Calculated properties

[HSE12s+SOC] Ti2AuNiCu2In2 [P-4m2, No. 115]: calculated VBM–CBM gap = 0.0 eV
[rMS-RPBEl] PtAuBi2 [P-3m1, No. 164]: density of states within about 0.2 eV of the Fermi energy = 0.453 states/eV per atom, ⟨vF⟩ = 6.526 10⁵ m/s
[HSE06 hybrid DFT] Ti5Mo4 [P-3m1], -1.2% biaxial strain in the (10-10) plane: calculated VBM–CBM gap = 0.0 eV
[WC] NiCuAl4 [P3m1], -3% biaxial strain in the (10-10) plane: density of states within about 0.2 eV of the Fermi energy = 0.336 states/eV per atom
[DFT (PBEsol)] KRhGeS4 [Imma, No. 74]: ΔHf = -0.5 eV/atom
[rVV10] C3H6N10O3 [P1, No. 1], under 4 GPa pressure (remark: doubtful): average electron effective mass = 4.67 m_e
[r2SCAN meta-GGA] ordered RhPdSb0.5As0.5 [P4mm, No. 99]: cell parameter a = 3.946 angstrom, length of lattice vector c = 6.390 angstrom, mass density = 10.27 g/cm³, mean NN distance = 2.475 angstrom
[r2SCAN-L] Ag7Ga2 [P-3m1, No. 164]: calculated VBM–CBM gap = 0.0 eV
[r2SCAN meta-GGA] Cd3SnSi2O8 [C2/m]: ΔHf = -1.9 eV/atom
[EAM (force field)] Ni3CuAl6 [P3m1, No. 156], +2.25% [1-100]/[0001] shear strain: energy relative to the unstrained structure = 0.468 meV atom⁻¹, stress in shear = 0.415 GPa
[r2SCAN meta-GGA] HfMnAu6 [C2/m, No. 12], ε_[010] = +1.2%, uniaxial: net magnetic moment μ = 0.6 μB/atom
[HISS] LaPt3Ge [P4mm, No. 99]: volume per atom = 19 Å^3/atom
[r2SCAN meta-GGA] Cs2KGaF6 [Fm-3m]: volume per atom = 18 Å^3/atom
[PBEsol+SOC] Fe3Ir [P4/mmm, No. 123], (001) biaxial strain, ε = +1.2%: net magnetic moment μ = 2.2 μB/atom
[DFT (PBEsol)] ordered AlP0.4As0.2Sb0.4 [P1, No. 1] (remark: doubtful: it relaxed to a cell whose proportions differ from the given one's by over 8%): volume per atom = 24 Å^3/atom
[AM05] BeHg3S4 [P-43m, No. 215]: calculated minimum vertical band gap = 0.596 eV
[HSE06 hybrid DFT] PbHg2Se2Te [Immm, No. 71]: calculated VBM–CBM gap = 0.0 eV
[RPA@r2SCAN] Hf2Al2C3 [C2/m, No. 12]: ΔHf = -0.5 eV/atom
[r2SCAN meta-GGA] LaCoNb2O7Br [P4/mmm, No. 123], (001) biaxial strain, ε = +1.5%: cell parameter a = 3.946 angstrom, length of lattice vector c = 11.69 angstrom, mass density = 5.251 g/cm³, mean NN distance = 2.059 angstrom, distance from bromine to the closest atom in its first coordination shell = 2.790 angstrom, largest Br–ligand distance in the first coordination shell = 2.790 angstrom
[DFT (PBEsol)] V4CoSe8 [C2/m]: net magnetic moment μ = 0.1 μB/atom
[r2SCAN meta-GGA] NpSn3 [P4/mmm], +0.5% biaxial strain in the (100) plane: calculated VBM–CBM gap = 0.0 eV [experiment: unstrained NpSn3 (Pm-3m): band gap 0 eV (a metal, no gap)]
[r2SCAN+rVV10] TiNb3CN3 [P3m1, No. 156]: density of states within about 0.2 eV of the Fermi energy = 0.421 states/eV per atom
[HSE06+D3(BJ)] HfW2O8 [P-3m1, No. 164], (0001) biaxial strain, ε = +1%: calculated minimum vertical band gap = 5.164 eV
[r2SCAN meta-GGA] Au3NO3Se [R3c, No. 161]: bulk modulus K = 59 GPa
[HSE06 hybrid DFT] Co4PdNi [P-6m2, No. 187]: ΔHf = -0.2 eV/atom
[HSE06 hybrid DFT] BiMoN3 [Ama2, No. 40]: largest N–ligand distance in the first coordination shell = 2.087 angstrom
[MACE-MPA-0 (machine-learned potential)] NaGaCl3Br [Cm], Cm order with 44% unlike pairs (remark: doubtful: it relaxed to a cell whose proportions differ from the given one's by over 8%): volume per atom = 35 Å^3/atom
[PET-OMAD-S (machine-learned potential)] PdSi [C2/m, No. 12]: bulk modulus K = 154 GPa
[HSE06 hybrid DFT] La2Ru4GeSb3 [P-4m2], on the lattice of La2Ni4GeSb3: calculated VBM–CBM gap = 0.0 eV
[DFT (PBEsol)] NiCuAl2 [P4/mmm, No. 123], (001) biaxial strain, ε = +2% (remark: doubtful): average in-plane stress (tensile positive) = 3.477 GPa
[SevenNet-l3i5 (machine-learned potential)] ordered Ba0.5Sr0.5Al2O4 [P-31m, No. 162]: bulk modulus K = 92 GPa
[HSE06 hybrid DFT] BaCo3Cu2 [P6/mmm, No. 191]: net magnetic moment μ = 0.8 μB/atom